Calculated properties

PBEsol+SOC gives Sn substituting for Te in wurtzite CdTe (P63mc) (1 in 18) (remark: doubtful: the moment doesn't fit the electron count, so bands are partly filled on this k-mesh) a total spin magnetic moment of the cell of 0.558 μ_B, a highest spin magnetic moment among all atomic sites of 0.131 μ_B and a maximum absolute local orbital moment of 0.004 μ_B.

DFT-PBEsol predicts that a neutral In monovacancy (VIn) (site 1 of 3) in In2GaP3 (Pmm2) (cell size N_atoms = 24) (remark: doubtful) has a total spin magnetic moment of the cell of 0.126 μ_B and a highest spin magnetic moment among all atomic sites of 0.014 μ_B.

DFT (r2SCAN) gives an Au dopant on a Si site (AuSi) in hafnon (HfSiO4) (1 out of 6) a total spin magnetic moment of the cell of 1 μ_B and a highest spin magnetic moment among all atomic sites of 0.291 μ_B.

DFT (LDA) predicts that a neutral native Cs interstitial (Cs(i)) in CsTiTe2 (C2/c) (cell size N_atoms = 32) has a total spin magnetic moment of the cell of 9 μ_B and a highest spin magnetic moment among all atomic sites of 1.419 μ_B.